Task: estimate the SevenNet-0 (machine-learned potential) result for BaPb5HfO8 (space group Immm) (remark: doubtful: the cell and its end members may not have kept one structure).
Answer: mixing enthalpy with respect to Fm-3m Ba6HfO8 and Fm-3m Pb6HfO8 -2.768 meV per atom